Simulation summary

| crystal | space group | case | theory | remark | result |
|---|---|---|---|---|---|
| bcc Mo(110) / Mo-terminated A15 Mo3Si(001) junction | - | listed from the bottom up, matched at 20:6 surface cells, strained by up to 2%, each crystal's close-packed rows turned from the last one's by 10° | RPBE | the same calculation in r2SCAN missed its lab check; an idealized interface | Wa for Mo3Si over Mo 4.12 J/m^2 |
| the reaction Rh(cod)(Cp)* → Rh(cod)* + (Cp)* on Rh(111) precovered with 5.1 O per nm² | - | 1.57 nm² cell, cod: 1,5-cyclooctadiene | RPBE//rev-vdW-DF2 | any barrier to entering the layer is left out; the saddle is mainly another motion than the bond's breaking | apparent activation barrier, referenced to the gas-phase reactant 0.94 eV |
| a shorted capacitor of polar (Pca21) Hf0.5Zr0.5O2 (001) between W(110) electrodes | - | 8 cation planes thick, ordered alloy, bcc W strained to fit the film, abrupt single-domain model, polarization counted from cubic fluorite, with 1/2 H added for each outermost cation at its top interface, polarized away from the top interface, at the interface that the polarization points away from | r²SCAN+rVV10 | not checked against measurements | density of atomic contacts across the interface between film-side H and electrode-side W 7.6 per nm²; shortest H(film)–W(electrode) distance 1.80 Å; mean separation of film H and electrode W atoms in contact across the interface 1.95 Å; density of atomic contacts across the interface between film-side O and electrode-side W 17.7 per nm²; shortest O(film)–W(electrode) distance 2.07 Å; mean separation of film O and electrode W atoms in contact across the interface 2.18 Å |
| silicon | - | Tc interstitial, net spin 1 μB at charge 0 and 2 μB at charge -1 | r²SCAN + one-dimensional multiphonon theory with HSE06 coupling | other routes probably dominate; such values missed their lab check badly, and real capture can be far faster | electron capture cross-section σn at 300 K via direct multiphonon emission, defect charge q = 0 before capture 8.7e-17 cm² |
| hydrogenated amorphous silicon carbide (a-SiC:H, 42 at.% H, Si40C44H60 cell) | - | reaction Si-CH3 + NH3 → Si-NH2 + CH4 of one molecule with one Si-CH3 bond, at one 1.89 Å bond picked as typical, with the attacked Si bonded to 4 C, and the leaving C to 3 H and 1 Si at angles of 104°, 109° and 122° to the bond, at the transition state | r²SCAN+rVV10 | the glass is a bond-switching model | partial charge of the attacked silicon from Bader analysis 2.73 e; Bader charge of the leaving carbon -0.39 e; Bader charge on the N atom of the molecule -1.46 e; partial charge (Bader) on the transferred H 0.48 e |
| the gas-phase reaction Sn(OtBu)4 + HF → SnF(OtBu)3 + tBuOH | - | - | transition-state theory on r²SCAN-D4//PBE0-D3(BJ) | not checked against measurements; the saddle lies below the separated products; the reactants first form a complex; the barrier from the reactants' complex may be much higher | log10 of the pseudo-first-order rate constant in s⁻¹ at 100 Pa of co-reactant and 200 °C 6.5; log10 of the pseudo-first-order rate constant in s⁻¹ at 100 Pa of co-reactant and 300 °C 5.9; log10 of the pseudo-first-order rate constant in s⁻¹ at 100 Pa of co-reactant and 400 °C 5.4 |
| gas-phase reaction SiMe(OMe)3 → SiMe(OMe)2 + OMe | - | - | PBE0-D3(BJ) | not checked against measurements | BDE_298 478.7 kJ mol⁻¹; reaction entropy change at 298 K, 1 bar 174 J/(mol K) |
| gaseous SiF2(NH2)⁻ | - | singlet, anion of: amidodifluorosilicon | ωB97X-D3(BJ) | - | vibrational zero-point energy 0.819 eV; lowest harmonic wavenumber ν̃_min 168 1/cm; highest harmonic vibrational frequency 3617 1/cm |
| amorphous InGaZnO_x (In/Ga/Zn molar ratio 5/1/3) | - | H atom (of a hydroxyl; nearest O at 1.002 and 1.69 Å; its O has In at 2.09 Å (which has 6 O), In at 2.15 Å (6 O)) at interstitial H (charge +1; as a hydroxyl; nearest metals In at 2.5 Å, In at 2.5 Å, In at 3.0 Å, In at 3.0 Å and In at 3.0 Å) | LAK on r²SCAN geometries | such values missed their lab check, which had only other elements; a learned potential made the glass | nuclear quadrupole coupling constant C_Q of ²H 0.188 MHz; ηQ 0.13 |
| cubic boron arsenide | F-43m | in tension along [111], other stresses relaxed | HSE06 on r²SCAN geometries | the same calculation in r2SCAN missed its lab check | ideal tensile strength estimated at the r2SCAN peak strain 30.8 GPa |
| gaseous W(CF3)Cl5⁻ | - | doublet, anion of: pentachloro(trifluoromethyl)tungsten | ωB97X-D3(BJ) | - | W-C internuclear distance 2.269 Å; minimum W–Cl distance between central atom and ligand 2.280 Å; max. central atom-ligand distance d(W-Cl) 2.355 Å; smallest C–W–Cl bond angle 80 degrees; maximum C-W-Cl angle 174 degrees; Cl-W-Cl bond angle (min.) 88 degrees |
| reaction CH2CH* + O* → CH2C* + OH* on the Mo(111) surface | - | - | harmonic transition-state theory on optB88-vdW//rev-vdW-DF2 | the same calculation in rev-vdW-DF2 missed its lab check on barriers | log10 of the forward reaction rate per site in s⁻¹ at unit coverages and 200 °C 4.3; log10 of the forward reaction rate per site in s⁻¹ at unit coverages and 300 °C 5.9; log10 of the forward reaction rate per site in s⁻¹ at unit coverages and 400 °C 7.0; lg(k_rev/s⁻¹) at 300 °C, site-normalised, unit coverages 7.0 |
| 180° DW on (31-40) in wurtzite-type MgS | - | an IDB* with a kink every 3½ cells, whose step moves those kinks | HSE06 on r²SCAN+rVV10 geometries | not checked against measurements | DW energy 85.2 mJ/m²; areal energy barrier for rigid domain-wall motion by one step 48.9 mJ/m² |
| Ge0.875Sn0.125(001)-(2×1) with H background coverage around the reaction site, fully strained to Ge (−1.9%) | - | reaction SiHCl3(g) → SiHCl2* + Cl* (dissociative adsorption) at the two atoms of one dimer (bare Ge and bare Ge), 2.56 nm² cell | RPBE//r²SCAN+rVV10 | not checked against measurements; one random arrangement of the alloy | adsorption energy of the reactant before it reacts (negative values mean binding) 0.17 eV; reaction energy from separated reactants to product -0.60 eV |
| amorphous SiO2 with 4.1 OH per nm² | - | reaction O-H* + CoCp2 → O-Co(C5H5)* + CpH (CoCp2 = bis(cyclopentadienyl)cobalt) at a full inhibitor layer of bis(dimethylamino)dimethylsilane (bound by SiMe2(NMe2)2 + H* → SiC4H12N* + C2H7N; 2.1 per nm²), 1.45 nm² cell | r²SCAN+rVV10 | one patch of a glass that a learned potential made; the slab has a lower form | Bader charge on the reacting O atom in the transition state -1.44 e; Bader charge on the reacting H atom in the transition state 0.46 e; Bader charge on the reacting Co atom in the transition state 0.90 e; Bader charge on the reacting C atom in the transition state -0.20 e |
| bare Ru(0001) surface | - | reaction benzaldehyde → C7H5O* + H* (by C-H scission), 1.01 nm² cell | rev-vdW-DF2//r²SCAN+rVV10 | not checked against measurements | reaction energy from the separated reactants to the adsorbed products -3.39 eV |
| Pca2_1 ZrO2:(Al,Gd) with 3.12% Al and 3.12% Gd on the cation sublattice and 1.56% charge-compensating V_O on the O sublattice | - | stress-free, one quasi-random Zr30AlGdO63 cell | DFT-LDA | not checked against measurements | polycrystalline bulk modulus in the Hill approximation 212 GPa; arithmetic mean of the Voigt and Reuss shear moduli 98 GPa |
| polar orthorhombic Pca2₁ Hf0.5Zr0.5O2 with La on an Hf site paired with a vacant O site at the 180° domain wall on (100) | - | with the tetragonal pattern kept and the polar layers in register, cations ordered in planes that alternate along c, charge +1, defect at (0, 0, 0) and (0.25, -0.25, -0.25) of the non-polar parent's cell, 3-fold O site, one defect per 51 Å² of wall | HSE06 on r²SCAN+rVV10 geometries | not checked against measurements; the wall slides freely from some places; the fixed cell favours places midway through a step; the wall is held partway through a step, so it depends on the defects' spacing; uncorrected for its images' field, which can attract the wall | E_bind (defect–wall, positive when attractive) 0.235 eV |
| bare W(100) surface | - | one impact of a neutral 8 eV He atom, incident along the normal, on a line that passes 0.90 Å from W at the top and 1.31 Å from W 1.5 Å below the top, slab at 0 K, depths below the host's highest atom, negative above it | r²SCAN molecular dynamics | one trajectory, not a mean | potential energy gain after 0.7 fs 0.04 eV; potential energy gain after 4 fs 0.14 eV; potential energy gain after 7.3 fs 0.38 eV; potential energy gain after 10.8 fs 1.34 eV; potential energy gain after 14.7 fs 5.79 eV; potential energy gain after 15.5 fs 5.42 eV |
| single-atom Sn adsorbate on free-standing puckered SnS monolayer | - | - | HSE06 hybrid DFT | not checked against measurements | binding energy of the free neutral atom to the sheet (positive if bound) 1.62 eV |
| solid Ti2(C4H10Se2)Cl8 (C4H10Se2 has SMILES CC[Se][Se]CC) | - | molecular crystal, space group P3121, 3 formula units per primitive cell | rev-vdW-DF2 | this method missed its lab check on differences between like compounds; melting and decomposition are ignored; this method overstates metal-organics' vapor pressures, on average over tenfold; this functional's sublimation energies depend on the pseudopotentials | log10 of the vapor pressure in Pa at 25 °C -7.8; log10 of the vapor pressure in Pa at 175 °C 0.2; log10 of the vapor pressure in Pa at 225 °C 1.8; log10 of the vapor pressure in Pa at 275 °C 3.1; temperature giving 1 Torr saturation vapor pressure over the solid 509 K |
| HNMe2 adsorbed on bare Pd(111) | - | coverage 0.95 per nm², intact | r²SCAN+rVV10 | - | shortest interfacial N-Pd bond, adsorbate N to substrate Pd 2.14 Å; largest Δr(C–N) upon adsorption 0.021 Å |
| amorphous InGaZnO_x (In/Ga/Zn molar ratio 2/1/1) | - | O atom (bonded to 2 In and 1 Ga at 1.84 to 2.17 Å), defect-free, quenched sample 1 | LAK on r²SCAN geometries | such values missed their lab check; a learned potential made the glass | C_Q(¹⁷O) 5.58 MHz |
| an In dangling bond (backed by two P and one O) near the interface of Al2O3 on In-terminated InP(001) | - | 0.4 Å into the InP from interface 2, the lower cation-terminated (001) face of InP against Al2O3, total charge 0, reaction: In• + H2O → In-OH + H | r²SCAN+rVV10 | one path at one site in one model; the released atom ends up bonded, not free; the products have a lower arrangement; not checked against measurements | reverse barrier 0.35 eV |
| bare Co(0001) | - | reaction [C6H17N2Si]* + Hf(NMe2)4 → NMe2* + [C6H17N2Si]Hf(NMe2)3* (Hf(NMe2)4 = tetrakis(dimethylamido)hafnium) at a full inhibitor layer of bis(dimethylamino)dimethylsilane (bound by SiMe2(NMe2)2 → SiC6H17N2* + ½ H2; 0.7 per nm²), 1.47 nm² cell | optB88-vdW//r²SCAN+rVV10 | not checked against measurements; from a constrained structure, not a true saddle | apparent barrier (transition state vs. separated reactants) 0.80 eV; activation barrier relative to the adsorbed state 2.71 eV |
| a vacancy of Se beside a vacancy of Se in the same plane in free-standing monolayer GeSe (puckered) | - | - | HSE06 hybrid DFT | the same atoms are lower as another defect; not checked against measurements | binding energy of the complex (neutral defects, > 0 is attractive) 0.69 eV |
| surface-bound NH3 on silicon-terminated tetragonal MoSi2(112) | - | - | r²SCAN+rVV10//rev-vdW-DF2 | the same calculation in rev-vdW-DF2 missed its lab check on binding energies | Gibbs adsorption energy within the harmonic approximation at 200 °C and 10 Pa 0.06 eV; Gibbs adsorption energy within the harmonic approximation at 300 °C and 10 Pa 0.28 eV; Gibbs adsorption energy within the harmonic approximation at 400 °C and 10 Pa 0.50 eV |
| hydroxylated m-ZrO2(-111) surface (4.5 bridging OH/nm²) | - | reaction O-H* + MoO2Cl2 → O-MoO2Cl* + HCl at a full inhibitor layer of butanal (bound by butanal + H* → C4H9O*; 3.0 per nm²), 1.33 nm² cell | r²SCAN+rVV10 | not checked against measurements; a lower path may exist; from a constrained structure, not a true saddle; the top may be a constrained point on the way into the layer | apparent barrier (transition state vs. separated reactants) -0.43 eV; shift of the transition-state energy by the inhibitor, inhibited less uninhibited surface, each at its best site 1.74 eV |
| benzene adsorbed on bare cubic TaN(100), distorted | - | coverage 0.65 per nm², intact | rev-vdW-DF2 | the thin slab distorts; the surface is metastable, as it has a lower form | shortest interfacial C-Ta bond, adsorbate C to substrate Ta 2.29 Å |
| cubic cobalt disilicide | Fm-3m | fluorite-type structure, in tension along [100], other stresses relaxed | r2SCAN meta-GGA | run without spin, though a magnetic state lies lower at the highest stress; past the first instability in r2SCAN | bond length d of the most stretched Si–Si pair at a tensile strain of 30% 3.453 Å; bond length d of the most stretched Si–Si pair at a tensile strain of 32.5% 3.520 Å; bond length d of the most stretched Si–Si pair at a tensile strain of 35% 3.586 Å; bond length d of the most stretched Si–Si pair at a tensile strain of 37.5% 3.653 Å; bond length d of the most stretched Si–Si pair at a tensile strain of 40% 3.719 Å; bond length d of the most stretched Si–Si pair at a tensile strain of 42.5% 3.785 Å |
| TiN(111) with a complete O monolayer at the would-be N positions and 1/3 ML of H bound to O | - | Cl atom (bonded to Al; accepting an H bond from O; one of 3 alike) of intact adsorbed AlCl3, coverage 1.08 per nm² | PBEsol ΔSCF on r²SCAN+rVV10 geometries | not checked against measurements; an idealized termination | ΔBE(Cl 2p3/2) vs. Cl bonded to Al in AlCl3(g) (adsorbate-free surface work function Φ added) -3.30 eV |
| clean NiAl(110) | - | O atom (in CO; bonded to C) of reacted W(CO)6 (split into C5O5W (on Al and Ni) and CO (on Ni)), coverage 1.08 per nm² | r²SCAN on r²SCAN+rVV10 geometries | other products may be lower | ground-state QTAIM charge of O -1.14 e; final-state Bader charge of O, including the core-hole charge -0.72 e; increase in the adsorbate's Bader electron population with the core hole (an overestimate of the charge transfer) 1.04 |